In₂AlGa₃N₆ (P1, triclinic) by HSE06 → calculated smallest valence-to-conduction band gap at the same k-point 2.267 eV, directionally averaged hole effective mass (harmonic mean) 0.406 mₑ
CdI2-type SiS2 (P-3m1), +0.75% uniaxial strain along [11-20] by B3LYP → calculated smallest valence-to-conduction band gap at the same k-point 3.413 eV
Hf₂P₂Se (P3̄m1, trigonal) by QSGW → calculated smallest valence-to-conduction band gap at the same k-point 1.204 eV
LuCuOTe (P4/nmm, tetragonal) by LDA+U → calculated smallest valence-to-conduction band gap at the same k-point 1.786 eV
LiAuGe2 (P-6m2) by HSE06 → calculated smallest valence-to-conduction band gap at the same k-point 0.870 eV
YInF4 (C2/c) by DD-RSH-CAM → calculated smallest valence-to-conduction band gap at the same k-point 4.968 eV
SiSn (P63mc), -0.5% biaxial strain in the (0001) plane by DSH → calculated smallest valence-to-conduction band gap at the same k-point 0.992 eV
TiSiO₄ (titanium orthosilicate) (I4̄m2, tetragonal) by PBEsol → calculated smallest valence-to-conduction band gap at the same k-point 2.465 eV